{"compound": "HfZrS₂Se₂", "space_group": "C2/m, No. 12", "system": "2D form, N = 3 layers", "method": "r2SCAN+D3(BJ)", "direction-averaged hole mass m_h (harmonic mean) [mₑ]": 0.234}